Simulation summary

[PET-OMat-S (machine-learned potential)] scandium tungsten oxide (ScWO4) (Cmmm, #65), (010) face, 6.9 Å slab: specific surface energy = 0.60 J m⁻²
[r²SCAN+SOC] Ba-Mg-Zn compound Ba3Mg2Zn (P4/mmm, #123), neutral native Zn interstitial, cell size N_atoms = 24: density of states N(E) averaged over approximately EF ± 0.4 eV = 0.843 states/eV per atom
[MS-B86bl] MoAl5 (P6322), V substituting for Mo, 1 in 6: density of states N(E) averaged over approximately EF ± 0.4 eV = 0.218 states/eV per atom
[rVV10] Nb2MoVS8 (P-6m2), P substituting for S (site 2 of 4), 1 in 24 (remark: doubtful): total spin moment ms of the cell = 3.491 Bohr magnetons
[HSE06] Sc8CAs3S3 (R-3m, #166), Ge-for-As substitution, sublattice concentration 1/6 (remark: doubtful: it includes the strain energy of another functional's geometry): ΔE_sub = 1.48 eV
[PBEsol] Ti-Ni compound Ti3Ni5 (Amm2, #38): density of states N(E) averaged over approximately EF ± 0.4 eV = 0.912 states/eV per atom, enthalpy of mixing ΔH_mix with respect to pure P63/mmc titanium and P63/mmc nickel = -398.9 meV per atom
[r2SCAN] Sr-Mg-Bi compound SrMg5Bi4 (P-3m1, #164), neutral vacancy on the Bi sublattice (4-fold site), cell size N_atoms = 40: average outward breathing displacement of the defect's nearest neighbours = -0.103 Å, max. displacement of host atoms = 0.163 Å
[LDA] ScSbS3 (P2_1/m, #11), free-standing 2D crystal, N = 2 layers: hole eff. mass (directional harmonic avg.) = 0.716 m0